[r²SCAN on PBEsol geometries] W (No. 229), substitutional Sc (W site) at the 1/2⟨111⟩ dislocation of screw character, Burgers vector 1/2⟨111⟩, line along ⟨111⟩, one defect per 8.2 Å of line (remark: this method missed its lab check): binding energy to the dislocation (positive if they attract) = 0.23 eV